Simulation summary

compound & system & method & remark & average first-shell distance around chlorine [Å] & displacement of the Cl atom from its ideal lattice site [Å] & average nearest-neighbor distance of the replaced atom in the undoped crystal [Å] \\
\hline
heavily chlorine-doped ZnTe (F-43m, 1.1×10²¹ dopant atoms/cm³ on 6.25% of the tellurium sites) & neutral impurity centers of point symmetry -43m, periodically repeated, lattice vectors from the r2SCAN+rVV10 pristine crystal & r²SCAN & not checked against measurements & 2.624 & 0.00 & 2.633 \\